Simulation summary

According to PBEsol, MAX-phase AlCr2C has a mean linear thermal expansion coefficient at 300 K (full QHA, PBEsol) of 7.6 ×10⁻⁶ K⁻¹ and a proportion of the positive thermal expansion contribution cancelled by negative-Grüneisen phonons at 300 K in PBEsol of 0.00 %. Experiment gives AlCr2C (P63/mmc) a linear thermal expansion coefficient of 12.8 10⁻⁶/K (211 MAX phase, polycrystal, dilatometry).